Calculated properties

* SiHBr3 adsorbed on Si-terminated tetragonal WSi2(112): r2SCAN+rVV10//rev-vdW-DF2 (remark: the same calculation in rev-vdW-DF2 missed its lab check on binding energies) harmonic free energy of adsorption at 10 Pa (200 °C) 0.77 eV, harmonic free energy of adsorption at 10 Pa (300 °C) 1.02 eV, harmonic free energy of adsorption at 10 Pa (400 °C) 1.27 eV
* Al(CH3)2Cl on Rh(211): rev-vdW-DF2 (remark: this method missed its lab check on binding energies; some starts fell apart, so it may be short-lived) harmonic free energy of adsorption at 10 Pa (200 °C) -1.18 eV, harmonic free energy of adsorption at 10 Pa (300 °C) -0.92 eV, harmonic free energy of adsorption at 10 Pa (400 °C) -0.66 eV
* SiI4 on Si-terminated TaSi2(10-12): r2SCAN+rVV10//rev-vdW-DF2 (remark: the same calculation in rev-vdW-DF2 missed its lab check on binding energies; some starts fell apart, so it may be short-lived) harmonic free energy of adsorption at 10 Pa (200 °C) 0.56 eV, harmonic free energy of adsorption at 10 Pa (300 °C) 0.82 eV, harmonic free energy of adsorption at 10 Pa (400 °C) 1.08 eV
* C2H2 adsorbed on the Si/Ti-terminated Ti5Si3(0001) surface: RPBE//rev-vdW-DF2 (remark: the same calculation in rev-vdW-DF2 missed its lab check on binding energies; its magnetic state may differ from rev-vdW-DF2's; the program warned about an electronic state) harmonic free energy of adsorption at 10 Pa (200 °C) -2.23 eV, harmonic free energy of adsorption at 10 Pa (300 °C) -1.97 eV, harmonic free energy of adsorption at 10 Pa (400 °C) -1.71 eV
* SiH3N(C(CH3)(NCH3))(CH3) adsorbed on the Si-terminated (111) surface of NiSi2: rev-vdW-DF2 (remark: this method missed its lab check on binding energies) harmonic free energy of adsorption at 10 Pa (200 °C) 0.40 eV, harmonic free energy of adsorption at 10 Pa (300 °C) 0.70 eV, harmonic free energy of adsorption at 10 Pa (400 °C) 1.00 eV
* Al(N(CH3)2)2F adsorbed on Al/Ir-terminated IrAl(110): RPBE//rev-vdW-DF2 (remark: the same calculation in rev-vdW-DF2 missed its lab check on binding energies) harmonic free energy of adsorption at 10 Pa (200 °C) 0.16 eV, harmonic free energy of adsorption at 10 Pa (300 °C) 0.48 eV, harmonic free energy of adsorption at 10 Pa (400 °C) 0.80 eV
* BH3 on Ir(211): rev-vdW-DF2 (remark: this method missed its lab check on binding energies; some starts fell apart, so it may be short-lived) harmonic free energy of adsorption at 10 Pa (200 °C) -1.33 eV, harmonic free energy of adsorption at 10 Pa (300 °C) -1.09 eV, harmonic free energy of adsorption at 10 Pa (400 °C) -0.85 eV
* TaCl3 on Al-terminated Al3Ta(110): rev-vdW-DF2 (remark: this method missed its lab check on binding energies) harmonic free energy of adsorption at 10 Pa (200 °C) -2.64 eV, harmonic free energy of adsorption at 10 Pa (300 °C) -2.38 eV, harmonic free energy of adsorption at 10 Pa (400 °C) -2.13 eV